Computed values

With PBE0-D3(BJ) on r2SCAN+rVV10 geometries, we obtain for the reaction Si-N + HBr → Si-Br + H-N of one molecule with one Si-N bond in a-SiOCN containing 11 at.% H (Si$_{40}$O$_{40}$N$_{18}$C$_{10}$H$_{14}$ cell) (one 1.69 Å Si-N bond singled out for a low TS, attacked Si center bearing 2 O and 2 N, outgoing N attached to 1 H and 2 Si with its other bonds 117° and 135° from the one that breaks) (remark: not checked against measurements; the glass is a bond-switching model) an energy of the molecule beside the bond before it reacts (relative to the free gas and the empty glass) of -0.53 eV.

Calculations on the reaction Si-H + H2S → Si-SH + H2 of one molecule with one Si-H bond in hydrogenated amorphous SiC with 42 atomic percent hydrogen (simulated as Si$_{40}$C$_{44}$H$_{60}$) (at one 1.49 Å Si–H bond selected for a low product energy, attacked Si coordinated by 1 H and 3 C, leaving H by 1 Si) with rev-vdW-DF2 on r2SCAN+rVV10 geometries (remark: not checked against measurements; the glass is a bond-switching model) yield an energy of the molecule beside the bond before it reacts (relative to the free gas and the empty glass) of 0.70 eV.

Calculations on the reaction Si-O + H2S → Si-SH + H-O of one molecule with one Si-O bond in borophosphosilicate glass with three B and two P to 14 Si (modelled as Si28B6P4O75) (at one 1.62 Å bond picked as typical, with the attacked Si bonded to 4 O, and the leaving O to 2 Si at an angle of 143° to the bond) with PBE0-D3(BJ) on r2SCAN+rVV10 geometries (remark: not checked against measurements; the glass is a bond-switching model) yield an energy of the molecule beside the bond before it reacts (relative to the free gas and the empty glass) of 0.37 eV.

With r2SCAN on r2SCAN+rVV10 geometries, we obtain for the reaction As-As + HCl → As-Cl + H-As of one molecule with one As-As bond in amorphous As2Se3 (at one 2.53 Å bond picked for a low product, with the attacked As bonded to 2 Se and 1 As, and the leaving As to 1 Se and 2 As at angles of 85° and 95° to the bond) (remark: not checked against measurements; a learned potential made the glass) an energy of the molecule beside the bond before it reacts (relative to the free gas and the empty glass) of 0.31 eV.

With r2SCAN on r2SCAN+rVV10 geometries, we obtain for the reaction Ge-Se + H2O → Ge-OH + H-Se of one molecule with one Ge-Se bond in GeSe in non-crystalline form (single representative bond, d(Ge–Se) = 2.37 Å, ∠Ge–Se–Ge = 107°, attacked Ge bonded to 2 Se + 2 Ge, leaving Se to 2 Ge) (remark: not checked against measurements; a learned potential made the glass; other bonds change too) an energy of the molecule beside the bond before it reacts (relative to the free gas and the empty glass) of 0.70 eV.